Computed values

| compound | symmetry | case | method | energy of formation [eV] |
|---|---|---|---|---|
| Sn3GaCuO8 | Cm, No. 8 | neutral antisite Cu on the Sn sublattice (site 1 of 2), 26-atom cell, from the pure elements | MACE-MPA-0 (machine-learned potential) | 2.5 |